Calculated properties

We ran DFT (r2SCAN) on ScRhPtGa (space group I-4m2) and found that its Sc 3d contribution to N(EF) in states per eV per Sc atom is 0.30, its Rh 4d contribution to N(EF) in states per eV per Rh atom is 0.19, its Pt 5d contribution to N(EF) in states per eV per Pt atom is 0.093, its Ga 4s contribution to N(EF) in states per eV per Ga atom is 0.024 and its Ga 4p contribution to N(EF) in states per eV per Ga atom is 0.24. When Ba₂CaPt₄Ga₃ (space group No. 115) is calculated with DFT (r2SCAN), the avg. Bader vol. (Ba) is 24.9 Å^3, the avg. Bader vol. (Ca) is 13.2 Å^3, the avg. Bader vol. (Pt) is 27.5 Å^3 and the avg. Bader vol. (Ga) is 16.8 Å^3. When low-temperature 2H-barium manganite is calculated with r2SCAN+U shifted to the HSE06 gap, the photon energy hν at the 1 per micron onset of direct absorption is 4.25 eV, the calculated onset energy in excess of the band gap Eg is 0.23 eV, the photon energy hν at the 10 per micron onset of direct absorption is 4.48 eV, the direct optical absorption coefficient α at λ = 589 nm is 0.00 per μm and the ideal solar cell efficiency η (thickness L = 0.5 μm, direct absorption) is 0.0 %. When As₂S₃O₁₂ (space group No. 14) is calculated with r2SCAN+SOC, the SOC-induced valence-band spin splitting is 0.00 meV, the k-linear spin-splitting coefficient of the valence band is 0.00 eV Å, the conduction-electron spin splitting is 0.00 meV and the spin-splitting coefficient αCB is 0.00 eV Å. We ran DFT (r2SCAN) on Ba₄NpTa₃O₁₂ (space group No. 229) and found that its DOS at EF with SOC is 0.30 per eV per atom. We ran DFT (r2SCAN) on BaSr₃Zn₃ (space group No. 166) and found that its density of states at the Fermi energy is 0.86 per eV per atom. We ran r2SCAN+U shifted to the HSE06 gap on WP₃O₉ (space group No. 9) and found that its refractive index along the b axis at 589 nm is 1.68, its refractive index (589 nm, 58° from c) is 1.69 and its refractive index at 589 nm in a direction 21° from the a axis is 1.70. When LaIBr₂ (space group No. 63) is calculated with r2SCAN+rVV10, the VB1–VB2 splitting is 0.23 eV.